GaP<sub>0.033</sub>N<sub>0.967</sub> in P6<sub>3</sub>mc, no. 186, random solid solution by DFT (r2SCAN) => volume per atom 11.6 Å³/atom
rock-salt MgS in Fm-3m, N on S's site, in the growth that favours it most by r2SCAN with HSE06 band edges => defect formation energy ΔH<sub>D</sub>,q (q = +2, E<sub>F</sub> = E<sub>V</sub>) 0.77 eV, defect formation energy ΔH<sub>D</sub>,q (q = 0, E<sub>F</sub> = E<sub>V</sub>) 2.25 eV, defect formation energy ΔH<sub>D</sub>,q (q = -1, E<sub>F</sub> = E<sub>V</sub>) 3.10 eV
ZnTe (zinc telluride), substitutional Ni impurity at the Zn site (Ni<sub>Zn</sub>) by r2SCAN+rVV10 with HSE06 band edges => ZPL energy for electron capture by the 0 charge state 1.19 eV, reorganization energy for electron capture by the q = 0 defect 0.18 eV, average phonon energy for electron capture in charge state 0 17 meV, lower-bound estimate of the Huang–Rhys parameter S for electron trapping in charge state 0 10.2, classical energy barrier to non-radiative electron capture by the defect in charge state 0 1.46 eV, PL peak position for radiative electron capture by the 0 charge state 1.01 eV
half-Heusler titanium cobalt antimonide in F-43m, no. 216, substitutional Sn impurity at the Sb site (Sn<sub>Sb</sub>), under the most favorable growth conditions for the defect by r2SCAN with HSE06 band edges => defect formation energy ΔH<sub>D</sub>,q (q = 0, E<sub>F</sub> = E<sub>V</sub>) 0.60 eV, defect formation energy ΔH<sub>D</sub>,q (q = -1, E<sub>F</sub> = E<sub>V</sub>) 0.63 eV
La<sub>2</sub>MoO<sub>6</sub> in I4<sub>1</sub>/acd, no. 142, antisite Mo on the La sublattice (Mo<sub>La</sub>) by r2SCAN with HSE06 band edges => zero-phonon energy for hole capture at a centre of charge +2 2.45 eV, reorganization energy for hole capture by the q = +2 defect 1.01 eV, average phonon energy ⟨ħω⟩ for hole trapping at a defect of charge +2 72 meV, lower bound on the HR factor for hole capture at charge +2 14.0, classical barrier for nonradiative hole capture in charge state +2 0.52 eV, emission peak energy for radiative hole capture in charge state +2 1.45 eV
(0001)-oriented Na<sub>2</sub>GeTeO<sub>6</sub> surface in P-31c, no. 163, outermost layer Na, subsurface 3 O, from the bulk band edges by hybrid DFT (HSE06) => electron affinity χ 1.14 eV
GaCrNbO6 in P42nm by DFT (r2SCAN) => site-resolved magnetic moment (Cr) 1.72 μB
ScHf6N8 in Fm-3m, (110) surface, ending in half a plane of Hf4N4 over ScHf2N4 by DFT (r2SCAN) => mean of the two principal surface stresses (tension positive) -0.5 N/m
(101)-oriented Sc<sub>4</sub>Ni<sub>3</sub>Zn surface in P4/mmm, no. 123, outermost layer 2 Sc, subsurface 2 Ni and, on the other side, outermost layer NiZn, subsurface 2 Sc by DFT (r2SCAN) => mean E<sub>surf</sub> 1.60 J/m^2, mean surface stress (f<sub>xx</sub> + f<sub>yy</sub>)/2 (tension positive) 1.6 N/m
ZnAlPS in R3m, no. 160, neutral Zn vacancy (V<sub>Zn</sub>), at the Zn-rich extreme by DFT (r2SCAN) => E<sub>form</sub> 3.62 eV
hexagonal boron nitride, Al-Al pair (Al<sub>B</sub>–Al<sub>B</sub>) by PBE0 (remark: Al_B–Al_B(0) has rearranged away from the named sites; Al_B–Al_B(-1) has rearranged away from the named sites) => (0/-) thermodynamic transition level above the valence band edge 4.82 eV
K<sub>2</sub>SrP<sub>4</sub>O<sub>12</sub> in I-4, no. 82, O vacancy (V<sub>O</sub>), Wyckoff site 8g, x = 0.19, y = 0.75, z = 0.34 by r2SCAN with HSE06 band edges (remark: further charges may be stable) => ZPL energy for electron capture by the +2 charge state 4.93 eV, reorganization energy for electron capture by the q = +2 defect 3.63 eV, average phonon energy for electron capture in charge state +2 25 meV, lower-bound estimate of the Huang–Rhys parameter S for electron trapping in charge state +2 143.5, classical energy barrier to non-radiative electron capture by the defect in charge state +2 0.12 eV, PL peak position for radiative electron capture by the +2 charge state 1.30 eV